Calculated properties

Formula, Space group, Case, Method, Remark, Result, observed
Nb₂VMo, "P4/mmm, tetragonal", -, HSE12s, -, lowest optical phonon frequency at Γ (imaginary shown as negative) 87.96 cm-1, -
MgTiVO4, Cm, -, WC, not the ground state; doubtful: it includes the strain energy of another functional's geometry, ΔE_f -2.80 eV/atom, -
BaIr₂B₂, "I4/mmm, tetragonal", -, GGA-PBEsol, -, V/N 17.3 Å³/atom, -
Hf2CrNi, P4/mmm, on the lattice of Hf2CrPt, HSE06 hybrid DFT, doubtful, net magnetization 0.84 μ_B/atom, -
TaAu₃Ni, "C2/c, monoclinic", -, PET-OMat-S (machine-learned potential), -, V/N 16.4 Å³/atom, -
La₄NiO₈, "Cmmm, orthorhombic", -, HSE06 hybrid DFT, "doubtful: the cells may differ in a second way, such as a distortion that only some of them made, so their differences needn't come from the stated change", calculated band-gap energy 2.07 eV, -
Sb₆TeO₁₂, "R3̄, rhombohedral", -, r2SCAN meta-GGA, -, G_H 11.11 GPa; VRH-averaged elastic modulus E 28.50 GPa; C11 29.08 GPa; C12 11.74 GPa; C13 9.39 GPa, -
GaVO4, P2/c, -, r2SCAN meta-GGA, -, calculated band-gap energy 1.81 eV, -
RbK₂Cu₃P₂, "R3̄m, rhombohedral", +1.5% uniaxial strain along [11-20], PBE0, -, V/N 24.5 Å³/atom, -
SrAgTeBr, "P4/nmm, tetragonal", -, TPSS, -, calculated lowest direct band-gap energy E_dir 1.276 eV, -
KNa4Br5, Immm, -, GGA-PBEsol, without LO-TO splitting, highest-frequency Γ mode without LO–TO splitting 186 cm-1, -
MnS2, R-3m, -, r²SCAN+rVV10, doubtful: it includes the strain energy of another functional's geometry, ΔE_f -0.85 eV/atom, "MnS2 (hauserite, Pa-3): formation enthalpy -223.8 kJ/mol (298.15 K)"